Calculated properties

Crystal	System	Functional	Remark	Result
dissociation of adsorbed Ir(CH2CHCH2)2 into adsorbed Ir(CH2CHCH2)(CH2CHCH) and H on Ir(100)	-	harmonic transition-state theory on rev-vdW-DF2	this method missed its lab check on barriers	log10 of the forward rate coefficient in s⁻¹ at 200 °C 10.1; log10 of the forward rate coefficient in s⁻¹ at 300 °C 10.6; log10 of the forward rate coefficient in s⁻¹ at 400 °C 10.9; log₁₀(k_−1/s⁻¹), reverse step, per site with θ = 1 for each reacting adsorbate, T = 300 °C 6.1
the reaction Al(N(CH3)2)3* → Al(N(CH3)2)2* + N(CH3)2* on Al-terminated θ-CuAl2(001) precovered with 1.1 iPr-amd per nm²	1.83 nm² cell, iPr-amd: N,N'-diisopropylacetamidinate	harmonic transition-state theory on r2SCAN+rVV10//rev-vdW-DF2	the same calculation in rev-vdW-DF2 missed its lab check on clean surfaces' barriers; the surface itself rearranges; may be too fast, as any rise to the separated fragments isn't counted	log10 of the forward rate coefficient in s⁻¹ at 200 °C 0.5; log10 of the forward rate coefficient in s⁻¹ at 300 °C 2.8; log10 of the forward rate coefficient in s⁻¹ at 400 °C 4.4
surface reaction Si2Cl6(a) → 2 SiCl3(a) on Si-terminated NbSi2 (10-12) precovered with 5.2 Br per square nanometre	slab area 1.53 × 10⁻¹⁴ cm² per cell	harmonic transition-state theory on RPBE//rev-vdW-DF2	the surface itself rearranges; the barrier may be too low, as DFT didn't follow the whole path; may be too fast, as any rise to the separated fragments isn't counted; the reactant is unbound in this method, so this means little	log10 of the forward rate coefficient in s⁻¹ at 200 °C -8.8; log10 of the forward rate coefficient in s⁻¹ at 300 °C -5.1; log10 of the forward rate coefficient in s⁻¹ at 400 °C -2.5
reaction CHCHCHCHCHCCHCH* → CHCHCCHCH* + CHCHCH* on Al/Cu-terminated η2-CuAl(001) (axes b < c < a)	-	harmonic transition-state theory on RPBE//rev-vdW-DF2	the surface itself rearranges	log10 of the forward rate coefficient in s⁻¹ at 200 °C 1.7; log10 of the forward rate coefficient in s⁻¹ at 300 °C 3.6; log10 of the forward rate coefficient in s⁻¹ at 400 °C 5.0; log₁₀(k_−1/s⁻¹), reverse step, per site with θ = 1 for each reacting adsorbate, T = 300 °C 0.8
SiHCl3* → SiCl3* + H* on Cl-precovered, Si-terminated TaSi2(10-12) (7.9 Cl/nm²)	slab area 1.53 × 10⁻¹⁴ cm² per cell	harmonic transition-state theory on RPBE//rev-vdW-DF2	the surface itself rearranges; the layer rearranges into a lower form than its reference; counts from the reactant's rearranged layer; the top may be too high, as its layer is in a higher form than the reactant's; may include a further rebuilding of the surface; may be too fast, as any rise to the separated fragments isn't counted; the reactant is unbound in this method, so this means little	log10 of the forward rate coefficient in s⁻¹ at 200 °C -14.7; log10 of the forward rate coefficient in s⁻¹ at 300 °C -10.0; log10 of the forward rate coefficient in s⁻¹ at 400 °C -6.8
the reaction Co(CH2CHCH2)(CO)3* → Co(CH2CHCH2)(CO)2* + CO* on Si-terminated CoSi2(111) precovered with 8.1 Cl per nm²	1.49 nm² cell	harmonic transition-state theory on optB88-vdW//rev-vdW-DF2	the same calculation in rev-vdW-DF2 missed its lab check on clean surfaces' barriers; the surface itself rearranges; the layer rearranges into a higher form than its reference, and a lower one may exist; the barrier may be far too high, as the top wasn't joined to the reactant; no saddle, as the path falls straight to the products; may be too fast, as any rise to the separated fragments isn't counted	log10 of the forward rate coefficient in s⁻¹ at 200 °C 7.4; log10 of the forward rate coefficient in s⁻¹ at 300 °C 8.1; log10 of the forward rate coefficient in s⁻¹ at 400 °C 8.6
surface reaction CH3NC(CH3)O* + O* ⟶ CH3C(O)NCH2* + OH* on the Ni(111) slab	-	harmonic transition-state theory on optB88-vdW//rev-vdW-DF2	the same calculation in rev-vdW-DF2 missed its lab check on barriers; the program warned about an electronic state	log10 of the site-normalized forward rate constant in s⁻¹ at unit coverages, 200 °C -1.6; log10 of the site-normalized forward rate constant in s⁻¹ at unit coverages, 300 °C 0.8; log10 of the site-normalized forward rate constant in s⁻¹ at unit coverages, 400 °C 2.5; log₁₀(k_−1/s⁻¹), reverse step, per site with θ = 1 for each reacting adsorbate, T = 300 °C 3.2
dissociation of adsorbed CCHC(O)O into adsorbed CCHCO and O on Pt(111)	-	harmonic transition-state theory on optB88-vdW//rev-vdW-DF2	the same calculation in rev-vdW-DF2 missed its lab check on barriers	log10 of the forward rate coefficient in s⁻¹ at 200 °C -1.0; log10 of the forward rate coefficient in s⁻¹ at 300 °C 1.5; log10 of the forward rate coefficient in s⁻¹ at 400 °C 3.2; log₁₀(k_−1/s⁻¹), reverse step, per site with θ = 1 for each reacting adsorbate, T = 300 °C 4.2
the reaction dmap* → CH3N(CH3)CH2C(CH3)O* + H* on Al-terminated Ni2Al3(10-11)	dmap: 1-dimethylamino-2-propoxide	harmonic transition-state theory on rev-vdW-DF2	this method missed its lab check on barriers; the barrier may be too low, as DFT didn't follow the whole path	log10 of the forward rate coefficient in s⁻¹ at 200 °C -1.5; log10 of the forward rate coefficient in s⁻¹ at 300 °C 1.1; log10 of the forward rate coefficient in s⁻¹ at 400 °C 3.0; log₁₀(k_−1/s⁻¹), reverse step, per site with θ = 1 for each reacting adsorbate, T = 300 °C -0.5
reaction HI* → H* + I* on Ru(0001) precovered with 2.5 acac per nm²	1.59 nm² cell, acac: acetylacetonate	harmonic transition-state theory on RPBE//rev-vdW-DF2	an adsorbed state may be short-lived; only a state on top of the layer, and a chemisorbed one may have been missed; the layer rearranges into a higher form than its reference, and a lower one may exist; a lower path, on which other bonds change too, may exist; the saddle is mainly another motion than the bond's breaking	log10 of the forward rate coefficient in s⁻¹ at 200 °C 4.4; log10 of the forward rate coefficient in s⁻¹ at 300 °C 5.9; log10 of the forward rate coefficient in s⁻¹ at 400 °C 6.9
AlI3(ads) → AlI2(ads) + I(ads) on acac-precovered (2.5 nm⁻²) Al/Sc-terminated Al3Sc(111)	2.03 nm² cell, acac: acetylacetonate	harmonic transition-state theory on optB88-vdW//rev-vdW-DF2	the same calculation in rev-vdW-DF2 missed its lab check on clean surfaces' barriers; the layer rearranges into a higher form than its reference, and a lower one may exist; an adsorbed state may be short-lived; may be too fast, as any rise to the separated fragments isn't counted	log10 of the forward rate coefficient in s⁻¹ at 200 °C 11.9; log10 of the forward rate coefficient in s⁻¹ at 300 °C 11.9; log10 of the forward rate coefficient in s⁻¹ at 400 °C 12.0
Al(CH3)Cl* dissociation to AlCl* and CH3* on the Al-terminated Al3Ta(110) surface at a precoverage of 9.3 C nm⁻²	slab area 1.4 × 10⁻¹⁴ cm² per cell	harmonic transition-state theory on rev-vdW-DF2	this method missed its lab check on clean surfaces' barriers; the surface itself rearranges; the layer rearranges into a higher form than its reference, and a lower one may exist; an adsorbed state may be short-lived; the layer has a lower arrangement that the search missed; the search may have missed a lower arrangement of the layer; may include a further rebuilding of the surface; only an estimate, as no saddle converged; may be too fast, as any rise to the separated fragments isn't counted	log10 of the forward rate coefficient in s⁻¹ at 200 °C 10.5; log10 of the forward rate coefficient in s⁻¹ at 300 °C 10.9; log10 of the forward rate coefficient in s⁻¹ at 400 °C 11.1
Si2H6(ads) → SiH3SiH2(ads) + H(ads) on Me-amd-precovered (1.9 nm⁻²) Ni/Si-terminated NiSi(111)	1.54 nm² cell, Me-amd: N,N'-dimethylacetamidinate	harmonic transition-state theory on optB88-vdW//rev-vdW-DF2	the same calculation in rev-vdW-DF2 missed its lab check on clean surfaces' barriers; an adsorbed state may be short-lived; the layer rearranges into a higher form than its reference, and a lower one may exist; the search may have missed a lower arrangement of the layer; getting through the layer probably has a higher barrier	log10 of the forward rate coefficient in s⁻¹ at 200 °C 7.3; log10 of the forward rate coefficient in s⁻¹ at 300 °C 8.0; log10 of the forward rate coefficient in s⁻¹ at 400 °C 8.5
dissociation of adsorbed HfH(NH2)F into adsorbed Hf(NH2)F and H on the Hf/N-terminated HfN(100) surface	-	harmonic transition-state theory on r2SCAN+rVV10//rev-vdW-DF2	the same calculation in rev-vdW-DF2 missed its lab check on barriers	log10 of the forward rate coefficient in s⁻¹ at 200 °C 6.3; log10 of the forward rate coefficient in s⁻¹ at 300 °C 7.5; log10 of the forward rate coefficient in s⁻¹ at 400 °C 8.4; log₁₀(k_−1/s⁻¹), reverse step, per site with θ = 1 for each reacting adsorbate, T = 300 °C 9.2
reaction Ti(N(CH3)2)2Cl2* → Ti(N(CH3)2)Cl2* + N(CH3)2* on Si-terminated C54-TiSi2(111) precovered with 17.6 Ti per nm²	slab area 1.36 × 10⁻¹⁴ cm² per cell	harmonic transition-state theory on rev-vdW-DF2	this method missed its lab check on clean surfaces' barriers; the program warned about an electronic state; an adsorbed state may be short-lived; it may split as it lands; may be too fast, as any rise to the separated fragments isn't counted	log10 of the forward rate coefficient in s⁻¹ at 200 °C 11.0; log10 of the forward rate coefficient in s⁻¹ at 300 °C 11.4; log10 of the forward rate coefficient in s⁻¹ at 400 °C 11.6
reaction Si2H6* → 2 SiH3* on Si-terminated tetragonal MoSi2(112) precovered with 1.8 C6H6 per nm²	slab area 1.65 × 10⁻¹⁴ cm² per cell	harmonic transition-state theory on rev-vdW-DF2	this method missed its lab check on clean surfaces' barriers	log10 of the forward rate coefficient in s⁻¹ at 200 °C 1.4; log10 of the forward rate coefficient in s⁻¹ at 300 °C 3.1; log10 of the forward rate coefficient in s⁻¹ at 400 °C 4.3; log10 of the reactive uptake coefficient at 300 °C, excluding site blocking by the layer -7.9